Calculated properties

According to DFT-r2SCAN, a Sb_Ti center in TiN (titanium(III) nitride) (space group Fm-3m) has a Bader charge of Sb of 2.35 e, a magnetic moment of Sb of 0 μB and a shortest Sb-N distance of 2.12 Å.
According to DFT-r2SCAN, the (Si_Ge + Sb_Ge) complex in rutile germanium(IV) oxide (space group P4₂/mnm) (charge +1, atom: Sb with 6 O at 1.95 to 1.96 Å, part of the defect) has a Bader charge of Sb (ground state) of 3.13 e.
At the DFT-r2SCAN level, Sb migration by the vacancy mechanism in IrO2 (space group P42/mnm) (on Ir's site, paired with a vacancy of Ir) (remark: a structure wasn't relaxed in its final electronic state) shows a Bader charge of Sb (at the transition state) of 3.01 e, a magnetic moment of Sb (at the transition state) of 0 μB, a relaxation volume (at the transition state) of 5.4 Å³ and a shortest Sb-O distance (at the transition state) of 1.90 Å.
At the DFT-r2SCAN level, interstitial Sb in amorphous Si₃N₄ (charge state 0, averaged over the lowest-energy site in each cell) (remark: a learned potential made the glass; charge or spin leaves the guest in some cells; the guest binds to a flaw of the glass in some cells) shows a Bader charge of Sb of 0.71 e.
At the DFT-r2SCAN level, vacancy-assisted antimony migration in AuAl₂ (gold dialuminide) (space group Fm-3m) (substitutional on the Al site, paired with V_Al) shows a Bader charge of Sb (in the lowest state) of 0.18 e, a magnetic moment of Sb (in the lowest state) of 0 μB, a relaxation volume (in the lowest state) of 6.4 Å³, a shortest Sb-Au distance (in the lowest state) of 2.69 Å and a shortest Sb-Al distance (in the lowest state) of 3.09 Å.
According to DFT-r2SCAN, a Sb_Ti center in Ti₂AlN (space group P6₃/mmc) has a Bader charge of Sb of -1.45 e, a magnetic moment of Sb of 0 μB, a relaxation volume of 9.3 Å³, a shortest Sb-Al distance of 2.62 Å, a shortest Sb-N distance of 2.93 Å and a shortest Sb-Ti distance of 3.10 Å.
According to DFT-r2SCAN, interstitial Sb in amorphous Cu₅₀Zr₅₀ (relaxation started from the biggest holes in the network, averaged over sites) (remark: a learned potential made the glass) has a Bader charge of Sb (at the easiest hop's saddle) of -1.16 e, a Bader volume of Sb (at the easiest hop's saddle) of 26.8 Å³, a magnetic moment of Sb (at the easiest hop's saddle) of 0 μB and a distance from Sb to its nearest atom (at the easiest hop's saddle) of 2.60 Å.